Compound	Case	Theory	Remark	Adsorption energy for molecular (undissociated) adsorption, negative if favorable [eV]
a-SiO₂ surface covered with fluorine at 4.1 atoms/nm²	MoCl5 adsorbed, 1.45 nm² cell	rev-vdW-DF2//r2SCAN+rVV10	not checked against measurements; one patch of a glass that a learned potential made; the slab has a lower form	-0.52